Q: What does GFN1-xTB (tight binding) give for ordered Sn0.25Si0.75 (#115) (-1.6% [100] uniaxial strain)?
A: The ΔE vs. the undeformed cell is 1.633 meV/atom and the σ (uniaxial, tension positive) is -1.453 GPa.

Task: estimate the SevenNet-0 (machine-learned potential) result for cubic aluminium antimonide (-3% [110] uniaxial strain).
Answer: ΔE vs. the undeformed cell 4.501 meV/atom and σ (uniaxial, tension positive) -1.614 GPa

Q: What does PET-MAD-S 1.6 (machine-learned potential) give for CdO (cadmium(II) oxide) (#225) (+2.4% [111] uniaxial strain)?
A: The ΔE vs. the undeformed cell is 3.455 meV/atom and the σ (uniaxial, tension positive) is 3.643 GPa.

Q: What does PBE give for SiC (carborundum) (#156) (+0.75% biaxial strain parallel to (0001))?
A: The ΔE vs. the undeformed cell is 1.926 meV/atom and the average in-plane stress (tensile positive) is 3.908 GPa.

Task: estimate the LDA result for GeSSe (#156) (-0.5% [0001] uniaxial strain).
Answer: ΔE vs. the undeformed cell 0.052 meV/atom and σ (uniaxial, tension positive) -0.175 GPa

Task: estimate the PET-MAD-S 1.6 (machine-learned potential) result for bcc barium metal (+1.2% [111] uniaxial strain).
Answer: ΔE vs. the undeformed cell 0.524 meV/atom and σ (uniaxial, tension positive) 0.217 GPa

Task: estimate the PBE+D4+U result for zinc-blende ZnO (+1% biaxial strain parallel to (111)).
Answer: ΔE vs. the undeformed cell 1.528 meV/atom and average in-plane stress (tensile positive) 2.747 GPa

Q: What does PBE give for ZnBeS2 (#156) (-1.5% biaxial strain parallel to (0001))?
A: The ΔE vs. the undeformed cell is 4.592 meV/atom and the average in-plane stress (tensile positive) is -2.645 GPa.